First-principles data

| formula | space group | system | theory | remark | result |
|---|---|---|---|---|---|
| tetragonal VHf$_{4}$N$_{4}$(100) surface | No. 87 | film thickness 13.8 Å | DFT-r2SCAN | - | E$_{vac}$ − E$_{F}$ 2.54 eV |
| trigonal CuMgNaF$_{6}$ | No. 149 | neutral H interstitial, 27-atom cell, chemical potentials of the pure elements | r2SCAN+rVV10 | - | energy of formation -1.42 eV |
| Ag4Zn5Al | P4/mmm | (110) surface, 3.9 Å film | DFT-HSE06 | - | E$_{vac}$ − E$_{F}$ 4.27 eV |
| trigonal Cu$_{5}$Ni(11-20) surface | No. 164 | film thickness 5.0 Å | WC | doubtful: it includes the strain energy of another functional's geometry | surface energy γ 2.43 J/m^2 |